First-principles data

1. Ge3TiO8 (Cmmm): PBE density 5.235 g/cm³, mean distance to the nearest neighbour 1.898 Å, lattice constant c 2.883 Å
2. RuBN$_2$ (P-6m2, #187): rVV10 density 4.744 g/cm³, mean distance to the nearest neighbour 1.754 Å, lattice constant a 3.037 Å, lattice constant c 6.129 Å, mean distance from the Ru site to its 3 nearest neighbours 1.754 Å
3. L1₁-ordered PtCu: PBEsol density 16.08 g/cm³, mean distance to the nearest neighbour 2.627 Å, lattice constant a 2.701 Å, lattice constant c 12.68 Å, mean distance from the Cu site to its 12 nearest neighbours 2.664 Å; vs measured: a = 2.7, c = 12.9 Å (L1_1 (rhombohedral, ordered)); PtCu (rhombohedral mineral, R-3m): density = 15.63 g/cm³ (calculated from X-ray cell)
4. In (Im-3m): PBEsol density 7.402 g/cm³, mean distance to the nearest neighbour 3.222 Å, lattice constant a 3.721 Å, mean distance from the In site to its 8 nearest neighbours 3.222 Å; vs measured: In (face-centred tetragonal, I4/mmm): density = 7.29 g/cm³ (293 K, X-ray diffraction)